intermetallic ScZrPd<sub>6</sub> (P4/mmm), Ti-for-Zr substitution (TiZr), site fraction 1/4 by PET-OMat-S (machine-learned potential) => substitutional energy 0.82 eV